{"formula": "rhombohedral BaTiO3", "xc": "DFT (PBEsol)", "remark": "doubtful: it includes the strain energy of another functional's geometry", "enthalpy of formation [eV/atom]": -3.17, "expt.": "BaTiO3 (P4mm): formation enthalpy = -1659.8 kJ/mol (298 K)"}
{"formula": "YSc2InN4", "sg": "I4/mmm", "case": "-0.8% [110] uniaxial strain", "xc": "DFT (PBE)", "cell length a [Å]": 4.670, "unit-cell edge length c [Å]": 9.322, "mass per unit volume [g/cc]": 5.712, "avg. NN distance rNN [Å]": 2.330, "shortest center-to-vertex distance in the Y coordination polyhedron [Å]": 2.328, "d_max from Y to its first coordination shell [Å]": 2.335}
{"formula": "PbGeSi2O8", "sg": "P3m1", "xc": "MACE-MPA-0 (machine-learned potential)", "V/N [A^3/atom]": 21.3}
{"formula": "InGaAlP3", "sg": "Imm2", "xc": "GFN1-xTB (tight binding)", "remark": "without LO-TO splitting", "ω_max(Γ) [cm^-1]": 379}
{"formula": "GaB4As5", "sg": "R3m", "xc": "PET-OMat-S (machine-learned potential)", "remark": "doubtful: it includes the strain energy of another functional's geometry", "enthalpy of formation [eV/atom]": 0.06}
{"formula": "MnFeAlAs", "sg": "P2_1", "xc": "DFT (PBEsol)", "magnetic moment per atom [μB per atom]": 0.77}
{"formula": "Pd2GeIn", "sg": "C222", "case": "at p = 2.5 GPa", "xc": "DFT (PBEsol)", "average DOS within approximately ±0.2 eV of the Fermi level [states/eV per atom]": 0.475, "average vF [10⁵ m/s]": 5.895}
{"formula": "Ge6STe5", "sg": "P1", "case": "ε_biax = +1.5% in the (001) plane, all other strains zero", "xc": "DFT (PBEsol)", "directionally averaged hole effective mass (harmonic mean) [m_e]": 0.187}